CH2OH on CO-precovered Mo(110) (7.1 CO/nm²) (1.12 nm² cell) was studied in rev-vdW-DF2, where its shortest C–Mo bond length between adsorbate and surface equals 2.26 angstrom, its shortest O–Mo bond length between adsorbate and surface equals 2.22 angstrom, its longest C-H bond length in the adsorbate equals 1.13 angstrom, its internal C-O bond length of the adsorbate equals 1.46 angstrom and its internal O-H bond length of the adsorbate equals 0.98 angstrom.